Simulation summary

crystal	symmetry	functional	result
C12H8CuN5S2	P-1	r2SCAN+rVV10	electron density-of-states effective mass 4.5 m_0; effective density of states in the conduction band at 300 K 2.4e+20 cm^-3; energy distance from the lowest conduction band to the next 0.09 eV; effective mass of holes 9.9 m_0; hole density-of-states effective mass 7.4 m_0; valence-band effective DOS at 300 K 5.1e+20 cm^-3
LaPdPt2Sn3Y2	Amm2	r2SCAN	shortest Pd–Sn bond length 2.76 Å; shortest Pt–Sn bond length 2.79 Å; shortest Y–Pt bond length 3.03 Å; shortest La–Pt bond length 3.10 Å